Calculated properties

crystal; symmetry; theory; result; experimental value
CaBe4CN2; P-3m1; DFT-r2SCAN; magnetic moment 0.00 μB/atom; -
Cu2 Se3; No. 11; r2SCAN+rVV10; formation energy -0.10 eV/atom; -
Co6 Ir1; No. 148; DFT-r2SCAN; magnetic moment 1.75 μB/atom; -
Sc2IrO6; P321; DFT-r2SCAN; "density 5.97 g/cm³; energy above competing phases 25 meV/atom; cohesive energy 6.02 eV/atom"; -
Cu2 O4 Sn1 Zn1; No. 4; r2SCAN+rVV10; volume 12.3 Å³/atom; -
Hf1 La1 O1; No. 129; DFT-r2SCAN; magnetic moment 0.00 μB/atom; -
In2 O7 W1; No. 14; r2SCAN+rVV10; calculated least direct gap 2.67 eV; -
Al2 Mg1 Se4; No. 6; r2SCANh; magnetic moment 0.00 μB/atom; -
Bi1 Zn3; No. 63; r2SCAN+rVV10; magnetic moment 0.00 μB/atom; -
Fe1 Si1 Y1; No. 129; BEEF-vdW; formation energy -0.59 eV/atom; -
B2 Mn1 Ta2; No. 127; DFT-r2SCAN; bulk modulus 257 GPa; -
Mn1 Te3 Y1; No. 63; r2SCAN+rVV10; "density 6.39 g/cm³; energy above competing phases 43 meV/atom; cohesive energy 4.10 eV/atom; states at Fermi level 0.35 per eV per atom"; -
Cr2 Ru1 S5; No. 8; r2SCAN+rVV10; formation energy -0.85 eV/atom; -
Ba3 Se5 Si1; No. 186; DFT-r2SCAN; bulk modulus 31 GPa; -
Ba1 Bi1 Cs1; No. 216; DD-r2SCANH with spin-orbit coupling; calculated band gap 1.04 eV; -
B2S3; C2; DFT-r2SCAN; formation energy -0.47 eV/atom; B2S3 (phase not stated): formation enthalpy = -240.6 kJ/mol (298 K)